Calculated properties

gaseous CuFCl⁻ (singlet, anion of: chlorofluorocopper) was studied in ωB97X-D3(BJ), where its Hirshfeld charge on the Cu atom equals 0.11 e, its Hirshfeld charge on the F atom equals -0.54 e and its Hirshfeld charge on the Cl atom equals -0.56 e.